Calculations on ordered Ta₀.₅Nb₀.₅O₂ in C2/m, #12 with G₀W₀@r²SCAN, before the exciton yield a one-shot GW bandgap before subtracting the exciton binding energy of 0.82 eV.
With r2SCAN, we obtain for LaCo₃GeC in P6/mmm, #191 a maximum local magnetic moment of 0.82 μB, a magnetization of 0.00 T, a magnitude of the spin polarization at the Fermi level of 0.00 % and an energy of the lowest non-ferromagnetic order relative to the ferromagnetic state of -37 meV per magnetic atom.
With diffusion Monte Carlo on cohesion (with LDA's fixed nodes, against r²SCAN+rVV10), we obtain for uzonite (As₄S₅) a diffusion Monte Carlo correction to the cohesive energy of -0.16 eV/atom.
With r2SCAN, we obtain for the V₂GeN (202̄1) surface in P6₃/mmc, #194 a surface energy per unit area of 1.60 J/m².